First-principles data

According to r²SCAN, the N impurity in a Σ13 [001](510) symmetric tilt boundary of BCC Mo (at interstitial sites, 3.95 atoms nm⁻² of solute) has a nearest-neighbour N–Mo spacing (minimum) of 2.07 Å, a Q_Bader of solute N of -1.55 e and a normal expansion relative to the clean grain boundary of 0.23 Å.